Sr3AgPd2Zn3Ga3 [Cm] by DFT (LDA) (remark: doubtful: it includes the strain energy of another functional's geometry) => formation enthalpy -0.42 eV/atom
Sr2RhGa [R3m] by GAM => formation enthalpy -0.23 eV/atom
barium aluminum zirconium oxide BaAl2ZrO6 [#164] by DFT-HSE06 (remark: doubtful: it includes the strain energy of another functional's geometry) => formation enthalpy -2.98 eV/atom
La-Ag compound La5Ag [#123] by PET-OMat-S (machine-learned potential) => formation enthalpy -0.09 eV/atom
francium aluminum sulfide FrAlS2 [#15] by r²SCAN+rVV10 => formation enthalpy -1.59 eV/atom
Sr-Mg-Zr-Pt compound SrMgZrPt2 [#119] by r²SCAN+SOC => formation enthalpy -0.86 eV/atom
La2ZnHg5Si2 [Amm2] by DFT-HSE06 => formation enthalpy -0.37 eV/atom
Co-Ni-Cd compound CoNi2Cd3 [#123] by DFT-HSE06 => formation enthalpy 0.29 eV/atom